## HfVI6 in P-31m, no. 162
rVV10 results
remark: not the ground state
K0: 16 GPa

## B4PBiSb2 in R3m, no. 160
PET-OMAD-S (machine-learned potential) results
K0: 103 GPa

## Mg2Y2ZnAu3 in I4mm, no. 107
PBEsol results
K0: 79 GPa

## barium metaniobate in C2/m, no. 12
PBEsol results
K0: 88 GPa

## VW2 in P-3m1
PET-OMat-S (machine-learned potential) results
K0: 258 GPa

## ZrHfCN in I-4m2
PBEsol results
K0: 260 GPa

## MoAgNi2 in I-4m2
PBEsol results
K0: 220 GPa

## Ba2SrMg in F-43m, no. 216
MACE-MPA-0 (machine-learned potential) results
K0: 11 GPa

## Ti2Ni2Cu2InAl in P-4m2, no. 115
PBEsol results
K0: 158 GPa

## K6OPo2 in P-3m1, no. 164
PBEsol results
K0: 16 GPa

## BaLaNO in R3m
PET-OMat-S (machine-learned potential) results
remark: doubtful: the cell is unstable against strain in DFT
K0: 84 GPa

## VWSb4 in Cm, no. 8
PET-OMAD-S (machine-learned potential) results
K0: 110 GPa

## CuPdAg4 in Pmmm, no. 47
SevenNet-0 (machine-learned potential) results
K0: 98 GPa

## TiW2Ru in Immm
PET-MAD-S 1.6 (machine-learned potential) results
K0: 217 GPa

## Au2SbCuIn2 in P-4m2, no. 115
HSE06 results
K0: 76 GPa

## NaInTe2 in R-3m, no. 166
vdW-DF2 results
K0: 22 GPa

## Sc8In2AlGa in Imm2, no. 44
PBEsol results
K0: 74 GPa

## Ti2AgAl3 in P3m1
HSE06 results
K0: 104 GPa

## B2 IrGa
PBEsol results
K0: 245 GPa

## SrCuInS3 in Cmcm, no. 63
MACE-MPA-0 (machine-learned potential) results
K0: 51 GPa

## Re4CoNiSn6 in Immm, no. 71
SevenNet-0 (machine-learned potential) results
K0: 113 GPa

## LuInNb2O8 in Cm
PBEsol results
K0: 157 GPa

## Sc3YAl8 in P3m1
PET-OMat-S (machine-learned potential) results
K0: 84 GPa

## TaW in Cmme, no. 67
PET-OMAD-S (machine-learned potential) results
K0: 229 GPa